Simulation summary

* MgCoGeO4 (space group Imma): HSE06 calculated energy of the lowest unoccupied state relative to the highest occupied state 3.270 eV, largest local spin magnetic moment μ$_{spin}$ 2.496 Bohr magnetons
* trigonal Te (space group P3$_2$21, trigonal), substitutional iodine atom (I$_{Te}$), doped with 11.1% iodine and biaxially strained by +1% in the (0001) plane: PBEsol+D3 calculated energy of the lowest unoccupied state relative to the highest occupied state 0.000 eV
* InTlN$_2$ (space group P3m1, trigonal), neutral nitrogen interstitial (N$_{i}$), supercell of 32 atoms: B3LYP (remark: doubtful: the moment doesn't fit the electron count, so bands are partly filled on this k-mesh) calculated energy of the lowest unoccupied state relative to the highest occupied state 0.000 eV, net spin magnetization integrated over the cell 1.5 Bohr magnetons, largest local spin magnetic moment μ$_{spin}$ 0.545 Bohr magnetons
* W3MoO12 (space group P4), Nb substituting for W (site 3 of 3), 1 in 6: vdW-DF-cx calculated energy of the lowest unoccupied state relative to the highest occupied state 0.000 eV
* BiSb$_3$SeTe$_5$ (space group Cm, monoclinic): PBE+D3 calculated energy of the lowest unoccupied state relative to the highest occupied state 0.025 eV
* ordered HfS$_{1.5}$Se$_{0.5}$ (space group P3m1, trigonal), antimony incorporated on the sulfur sublattice (Sb$_{S}$) (site 1 of 3), site fraction 1/12: HSE06 (remark: doubtful: the step to a band edge, which was taken from another method's bands, may not hold here) calculated energy of the lowest unoccupied state relative to the highest occupied state 0.000 eV
* ordered Ga$_{0.2}$Al$_{0.8}$Sb (space group Cm, monoclinic), neutral antimony antisite on the gallium site (Sb$_{Ga}$), supercell of 50 atoms: LDA calculated energy of the lowest unoccupied state relative to the highest occupied state 0.511 eV
* TlAlPAs (space group P3m1), neutral Tl vacancy, 36-atom cell: PBEsol calculated energy of the lowest unoccupied state relative to the highest occupied state 0.000 eV
* diamond cubic Si (space group Fd-3m, cubic), substitutional phosphorus atom (P$_{Si}$), doped with 6.25% phosphorus: PBE calculated energy of the lowest unoccupied state relative to the highest occupied state 0.000 eV
* ZnBeO$_2$ (space group P3m1, trigonal), copper incorporated on the beryllium sublattice (Cu$_{Be}$), site fraction 1/9: PBE0 calculated energy of the lowest unoccupied state relative to the highest occupied state 3.294 eV, net spin magnetization integrated over the cell 1 Bohr magnetons, largest local spin magnetic moment μ$_{spin}$ 0.738 Bohr magnetons
* ordered Ga$_{0.625}$Al$_{0.375}$As (space group P3m1, trigonal), neutral gallium vacancy defect (Vac$_{Ga}$) (site 3 of 5), supercell of 48 atoms: PBE+D3 (remark: doubtful: the moment doesn't fit the electron count, so bands are partly filled on this k-mesh) calculated energy of the lowest unoccupied state relative to the highest occupied state 0.000 eV
* TlInP2 (space group Cm), Si substituting for In, under -2% of biaxial strain in the (11-20) plane ({110} on the underlying cubic axes), 1 in 9: PBE calculated energy of the lowest unoccupied state relative to the highest occupied state 0.000 eV
* SnZr$_2$Hf$_2$S$_{10}$ (space group P-3m1, trigonal), neutral tin antisite on the zirconium site (Sn$_{Zr}$), supercell of 45 atoms: HSE06@PBE calculated energy of the lowest unoccupied state relative to the highest occupied state 1.219 eV
* ordered In0.5Ga0.25Al0.25N (space group P3m1), neutral In antisite on the Ga site (site 2 of 2), periodic cell with 48 atoms: PBEsol calculated energy of the lowest unoccupied state relative to the highest occupied state 0.176 eV, calculated largest energy gap near the Fermi level 0.217 eV
* S (space group P3$_1$21, trigonal), substitutional bromine atom (Br$_{S}$), (0001)-oriented, in-plane biaxial strain of +1.5%, 1 of 24 sites doped: HSE06@PBE calculated energy of the lowest unoccupied state relative to the highest occupied state 1.209 eV, net spin magnetization integrated over the cell 1 Bohr magnetons, largest local spin magnetic moment μ$_{spin}$ 0.234 Bohr magnetons
* CeLaCl$_6$ (space group P-6, hexagonal): r²SCAN0 calculated energy of the lowest unoccupied state relative to the highest occupied state 5.378 eV, largest local spin magnetic moment μ$_{spin}$ 0.977 Bohr magnetons
* CrWS$_2$Se$_2$ (space group P3m1, trigonal), antimony incorporated on the sulfur sublattice (Sb$_{S}$) (next to 3 Cr), (0001)-oriented, in-plane biaxial strain of -2%, 1 of 8 sites doped: HSE06 (remark: doubtful: the step to a band edge, which was taken from another method's bands, may not hold here) calculated energy of the lowest unoccupied state relative to the highest occupied state 0.000 eV
* ordered In0.5Ga0.25Al0.25As (space group R3m), neutral Ga antisite on the As site (next to 1 Al and 3 In), periodic cell with 32 atoms: HSE06 calculated energy of the lowest unoccupied state relative to the highest occupied state 0.000 eV
* In4P3Sb (space group Amm2), neutral In vacancy (next to 3 P and 1 Sb), 32-atom cell: PBEsol+D3 calculated energy of the lowest unoccupied state relative to the highest occupied state 0.000 eV
* BiSb$_3$Te$_6$ (space group P1, triclinic): PBE+D3(BJ) calculated energy of the lowest unoccupied state relative to the highest occupied state 0.000 eV
* AuCa$_2$N (space group P2$_1$/m, monoclinic): PBEsol+D3 calculated energy of the lowest unoccupied state relative to the highest occupied state 0.000 eV
* ordered In$_{0.25}$Ga$_{0.75}$Te (space group P3m1, trigonal), chlorine incorporated on the tellurium sublattice (Cl$_{Te}$) (site 2 of 4), doped with 6.25% chlorine: PBE+rVV10L (remark: doubtful: the moment doesn't fit the electron count, so bands are partly filled on this k-mesh) calculated energy of the lowest unoccupied state relative to the highest occupied state 0.000 eV
* Ga$_5$As$_4$Bi (space group Cm, monoclinic), phosphorus incorporated on the arsenic sublattice (P$_{As}$) (site 2 of 2), site fraction 1/12: LDA calculated energy of the lowest unoccupied state relative to the highest occupied state 0.000 eV
* ordered Ge$_{0.5}$Si$_{2.5}$N$_4$ (space group Pm, monoclinic), carbon incorporated on the nitrogen sublattice (C$_{N}$) (site 1 of 8), doped with 6.25% carbon: mBJ calculated energy of the lowest unoccupied state relative to the highest occupied state 2.346 eV
* beta-InSe: LDA calculated energy of the lowest unoccupied state relative to the highest occupied state 0.188 eV
* In$_2$PN (space group P-4m2, tetragonal), lead incorporated on the indium sublattice (Pb$_{In}$), site fraction 1/16: r²SCAN calculated energy of the lowest unoccupied state relative to the highest occupied state 0.000 eV
* Cd2HgS2Te (space group P3m1), neutral Cd vacancy (next to 3 S and 1 Te), 24-atom cell: PBEsol calculated energy of the lowest unoccupied state relative to the highest occupied state 0.000 eV
* ordered Ge$_{0.75}$Si$_{0.25}$ (space group Cm, monoclinic), neutral silicon vacancy defect (Vac$_{Si}$) (site 1 of 3), supercell of 36 atoms: PBEsol calculated energy of the lowest unoccupied state relative to the highest occupied state 0.000 eV
* rutile FeF2 (space group P42/mnm): PBEsol calculated energy of the lowest unoccupied state relative to the highest occupied state 0.212 eV
* GeSb2SeTe3, neutral Se vacancy in a sheet, 28-atom cell: PBEsol calculated energy of the lowest unoccupied state relative to the highest occupied state 0.140 eV
* MoWS$_2$Te$_2$ (space group P3m1, trigonal), neutral molybdenum vacancy defect (Vac$_{Mo}$) (next to 3 S and 3 Te), supercell of 36 atoms: PBEsol calculated energy of the lowest unoccupied state relative to the highest occupied state 0.000 eV
* SnPtS2Se2 (space group Pm), In substituting for Sn, 1 in 4: PBE+D3(BJ) calculated energy of the lowest unoccupied state relative to the highest occupied state 0.000 eV